DFT results

1. Y₄Ga₂C [I4/mmm]: r²SCAN reflectance (450 nm) 48 %, reflectance (550 nm) 49 %, reflectance (633 nm) 56 %, reflectance (650 nm) 56 %